{"formula": "tetragonal Al5P2AsBi2", "sg": "I-4m2", "xc": "mBEEF", "computed minimum direct band gap [eV]": 0.832}
{"formula": "In3GaTe2SeS", "sg": "Cm", "case": "+4.5% shear strain between [001] and [010]", "xc": "DD-RSH-CAM", "computed minimum direct band gap [eV]": 1.476}
{"formula": "monoclinic Cu2InGaSe2Te2", "sg": "C2", "case": "+3% biaxial strain parallel to (001), zero out-of-plane strain", "xc": "HSE06", "computed minimum direct band gap [eV]": 0.829, "strain energy Es [meV atom⁻¹]": 17.15, "mean biaxial stress (tension positive) [GPa]": 3.241}
{"formula": "trigonal CsZnAlF6", "sg": "P312", "xc": "r²SCAN", "computed minimum direct band gap [eV]": 6.284}